DFT results

TlBr (thallium monobromide) in P6_3/mmc, Zn dopant on a Tl site, 1 out of 18 by PBEsol => ΔE_sub 1.60 eV
Mo4S2Se3Te3 in P1, Br dopant on a Te site (site 3 of 3), 1 out of 6 by LDA (remark: doubtful: it includes the strain energy of another functional's geometry) => ΔE_sub 0.18 eV
L12 Pt3Ag in Pm-3m, V substituting for Ag, 1 in 8 by r2SCAN+SOC (remark: doubtful) => ΔE_sub -2.39 eV
ZrCu5 in P6/mmm, Hf dopant on a Zr site, 1 out of 6 by PBEsol => ΔE_sub 0.15 eV